Calculated properties

According to GGA-PBEsol, La$_{2}$ZnAg$_{7}$ in Amm2 has a volume of 21.5 Å³ per atom.
According to PET-OMAD-S (machine-learned potential), Al2B4SbPAs4 in Cm has a volume of 16.6 Å³ per atom.
According to r²SCAN, TaVGe in Imma has a volume of 15.0 Å³ per atom.
According to r²SCAN+rVV10, SbSe$_{2}$ in P-3m1 has a volume of 26.5 Å³ per atom.
According to GGA-PBEsol, Ta$_{6}$CrGa in Pm-3 has a volume of 16.6 Å³ per atom.
According to MACE-MPA-0 (machine-learned potential), KSr$_{2}$BiO$_{5}$ in Immm has a volume of 17.7 Å³ per atom.
At the mBEEF level, Ca$_{2}$CdSbBr$_{3}$ in P4/mmm shows a volume of 32.6 Å³ per atom.
At the EAM (force field) level, Ta3Mo in P4/nmm shows a volume of 17.3 Å³ per atom.
At the MACE-MPA-0 (machine-learned potential) level, W$_{5}$Mo in P4/mmm shows a volume of 16.0 Å³ per atom.
According to WC, tetragonal barium tungsten oxide has a volume of 16.5 Å³ per atom.
At the GGA-PBEsol level, Ca$_{2}$Mn$_{3}$FeC$_{4}$ in C2 shows a volume of 11.2 Å³ per atom.
At the GGA-PBEsol level, Cr$_{2}$Rh$_{3}$Pt$_{4}$ in C2/m (remark: not the ground state) shows a volume of 13.8 Å³ per atom.